First-principles data

TiVFe6 intermetallic in R-3m, rhombohedral
functional: DFT (r2SCAN)
density ρ: 7.31 g/cm³
energy of cohesion: 4.73 eV per atom
total density of states (TDOS) at EF: 0.524 per eV per atom